DFT (PBE) run on ZrPtSi2 (Pmc21), (010) surface, 20.8 Å film (remark: doubtful: it includes the strain energy of another functional's geometry) finished: γ_surf = 2.32 J/m^2
non-SCC DFTB+LJ (tight binding) run on BN (F-43m), (110) surface, 16.7 Å film finished: γ_surf = 1.74 J/m^2
DFT (PBEsol) run on In3NAs2 (#156), (11-20) surface, 8.1 Å film finished: γ_surf = 0.34 J/m^2
DFT (PBEsol) run on In4GaP3Sb2 (#160), (11-20) surface, 4.3 Å film finished: γ_surf = 0.38 J/m^2
MACE-MPA-0 (machine-learned potential) run on HfTiC (#65), (100) surface, 3.5 Å film finished: γ_surf = 2.00 J/m^2
DFT (PBE) run on Rh3Si2 (P-3m1), (0001) surface, 15.1 Å film (remark: doubtful: it includes the strain energy of another functional's geometry) finished: γ_surf = 1.68 J/m^2
MACE-MPA-0+D3(BJ) (machine-learned potential) run on zinc-blende BP, (110) surface, 11.2 Å film finished: γ_surf = 2.22 J/m^2
SevenNet-l3i5 (machine-learned potential) run on BaSeS3 (#11), (001) surface, 13.6 Å film finished: γ_surf = 0.10 J/m^2